DFT results

## CaPbCrNbO6 [F-43m]
r²SCAN results
electron effective mass: 0.64 m_e

## anhydrite (calcium sulphate), -0.8% isotropic strain within the (001) plane
PBEsol results
electron effective mass: 0.52 m_e

## MgCd5S6 [P31m], +2% [0001] uniaxial strain
PBEsol results
electron effective mass: 0.15 m_e

## GaAl2Sb3 [I-4m2], +1% strain along the [001] axis, no transverse cell relaxation
PBE results
electron effective mass: 0.07 m_e

## AlBN2 [R3m], -2% biaxial strain in the (0001) plane
PBEsol results
electron effective mass: 0.42 m_e

## natisite-type lithium titanium silicate, +1.5% isotropic strain within the (001) plane
r²SCAN results
electron effective mass: 2.43 m_e

## Ge2SiN4 [P2_1/m], +3% isotropic strain within the (001) plane
PBE+D3(BJ) results
electron effective mass: 0.33 m_e

## ordered Sn0.5Ge0.5C [Cm], +0.5% isotropic strain within the (001) plane
TASK results
electron effective mass: 0.18 m_e

## PbSnS2 [R3m]
rev-vdW-DF2 results
electron effective mass: 0.39 m_e

## Cd2ZnTe3 [Cmc21], +2% biaxial strain in the (010) plane
PBE results
electron effective mass: 0.06 m_e

## Ti2Si3C5 [P3m1]
PBEsol results
remark: doubtful
electron effective mass: 0.91 m_e

## CsLaTe2 [R-3m]
PBEsol results
electron effective mass: 0.50 m_e

## ordered PbZr0.5Ti0.5O3 [P4/mmm]
PBE results
remark: doubtful
electron effective mass: 0.80 m_e

## Sc5InN6 [Cmmm], +2% isotropic strain within the (100) plane
r²SCAN results
electron effective mass: 0.31 m_e

## Pb2TiSnO6 [Pmm2], +1% strain along the [100] axis, no transverse cell relaxation
PBE results
electron effective mass: 0.62 m_e

## hafnium orthosilicate [P2]
PBE results
electron effective mass: 0.59 m_e

## HfTi2SiO8 [C2/m], +2% equibiaxial strain in (001), other strain components zero
PBE results
remark: doubtful
electron effective mass: 1.34 m_e

## Zn2Sn2GeO8 [C2/m]
PBEsol results
electron effective mass: 0.21 m_e

## YGe2TaO6 [Fm-3m], fixed ScGe2TaO6 cell
LDA results
electron effective mass: 0.27 m_e

## PbCdSeTe [Pmm2]
PBE+D3(BJ) results
electron effective mass: 0.28 m_e

## InB5N6 [P-62m], at p = 4 GPa
r2SCAN+D3(BJ) results
electron effective mass: 0.33 m_e

## ordered Cs0.5Rb0.5GeCl3 [Pm]
r²SCAN results
electron effective mass: 1.45 m_e

## B2NP [Cm], +1.5% equibiaxial strain in (001), other strain components zero
GFN1-xTB (tight binding) results
electron effective mass: 0.71 m_e

## ordered As2Se1.5S1.5, atomically thin sheet, uniaxial strain of +4% parallel to the shortest primitive vector, no Poisson relaxation
GLLB-SC results
electron effective mass: 0.97 m_e